DFT results

formula  symmetry  case  method  remark  result  measured
tetragonal Rh-In-Sn compound Rh₄InSn₆  #121  (001) facet, 9.7 Å thick film  HISS  doubtful: it includes the strain energy of another functional's geometry  surface energy σ 1.1 J/m²  -
orthorhombic Mo-Pd compound MoPd₂  #63  (001) facet, 11.1 Å thick film  DFT (r2SCAN)  -  workfunction 5.0 eV  -
orthorhombic Ag-Sn-Bi compound AgSn₂Bi  #63  (001) facet, 8.5 Å thick film  GAM  -  D(E) averaged from about 0.2 eV below to about 0.2 eV above EF 0.553 states/eV per atom  -
Ge4SeTeS2  Pm  -  DFT-PBEsol  doubtful  reflectance at 589 nm 64.89 %; n(589 nm) 3.830; Im(ñ) at 589 nm 4.506  -
W2SeTe3  P21/m  -  DFT (LDA)  doubtful: it includes the strain energy of another functional's geometry  heat of formation -0.2 eV/atom  -
SrMg2Au4Al  R-3m  neutral Al-on-Au antisite (13-fold site), 32-atom cell  hybrid DFT (HSE06)  -  D(E) averaged from about 0.4 eV below to about 0.4 eV above EF 0.310 states/eV per atom  -
orthorhombic magnesium orthovanadate (Mg₃V₂O₈)  #64  vanadium-site Ru, site fraction 1/4  hybrid DFT (HSE06)  -  substitution energy 7.3 eV  -
M-yttrium tantalate  -  Ta-site Ru, site fraction 1/4  PBEsol+SOC  -  total spin moment per cell 2.918 Bohr magnetons; largest atomic spin magnetic moment 1.802 Bohr magnetons; largest single-atom μ_orb (magnitude) 0.052 Bohr magnetons  -
ZnSnPSb  Cc  -  hybrid DFT (HSE06)  -  minimum nearest-neighbour distance 2.395 Å  -
Cs4KH5  -  (11-20) film, about 9 Å thick (on the ordered crystal's own axes), with Tl for the outermost Cs  hybrid DFT (HSE06)  -  computed E_gap 2.5 eV  -
gamma-tellurium dioxide  #19  -  hybrid DFT (HSE06)  -  computed maximum gap around the Fermi energy 4.248 eV; computed gap between the highest occupied and lowest unoccupied levels 4.248 eV  TeO2 (amorphous): optical gap = 3.79 eV (UV optical absorption)
rhombohedral BaMg₂As₂O₈  #148  As-site W, site fraction 1/8  hybrid DFT (HSE06)  -  computed maximum gap around the Fermi energy 4.496 eV; computed gap between the highest occupied and lowest unoccupied levels 1.264 eV; total spin moment per cell 1 Bohr magnetons; largest atomic spin magnetic moment 0.727 Bohr magnetons  -